DFT results

r²SCAN predicts that P substituting for S in CsAcS2 in R-3m (1 in 14) has a total magnetization of the cell of 1 Bohr magnetons.

r²SCAN+D4 predicts that Au substituting for Mg in MgAl2O4 in Cmcm (1 in 10) has a total magnetization of the cell of 1 Bohr magnetons and a maximum local spin moment of 0.507 Bohr magnetons.

PBEsol gives In substituting for Mg (4-fold site) in Mg2Zn4S5Te in P3 (1 in 6) a total magnetization of the cell of 0.926 Bohr magnetons and a maximum local spin moment of 0.216 Bohr magnetons.

r²SCAN gives Pt substituting for Sc (site 1 of 2) in Sc2S3 in Fddd (1 in 16) a total magnetization of the cell of 1 Bohr magnetons and a maximum local spin moment of 0.428 Bohr magnetons.

r²SCAN predicts that Bi_Sb in rosiaite-type MnSb2O6 (8.33% Bi) has a total magnetization of the cell of 30 Bohr magnetons and a maximum local spin moment of 4.460 Bohr magnetons.

HSE06 gives Ra_Rb in α-RbN3 (1 in 8) (remark: doubtful) a total magnetization of the cell of 0.250 Bohr magnetons and a maximum local spin moment of 0.023 Bohr magnetons.

PBEsol predicts that neutral V_Bi in LaNiBi in F-43m, #216 (24-atom cell) (remark: doubtful: the moment doesn't fit the electron count, so bands are partly filled on this k-mesh) has a total magnetization of the cell of 0.556 Bohr magnetons and a maximum local spin moment of 0.017 Bohr magnetons.

r²SCAN+D3(BJ) gives neutral O_i in Hf2WIrO8 in Cmmm, #65 (24-atom cell) a total magnetization of the cell of 0.000 Bohr magnetons and a maximum local spin moment of 0.000 Bohr magnetons.

r²SCAN+rVV10 gives Mn_V in orthorhombic V2O5 in Pmmn, #59 (6.25% Mn) a total magnetization of the cell of 2 Bohr magnetons and a maximum local spin moment of 1.646 Bohr magnetons.

GAM gives Ge_Cu in chalcopyrite CuBSe2 (1 in 10) a total magnetization of the cell of 0.926 Bohr magnetons and a maximum local spin moment of 0.211 Bohr magnetons.

PBEsol predicts that neutral V_Br in CsSrSbBr6 in P312, #149 (27-atom cell) has a total magnetization of the cell of 0.999 Bohr magnetons and a maximum local spin moment of 0.321 Bohr magnetons.

r²SCAN predicts that Zn_Pd in Pt2PdNi6 in P42/mnm, #136 (1 in 4) (remark: doubtful) has a total magnetization of the cell of 22.29 Bohr magnetons.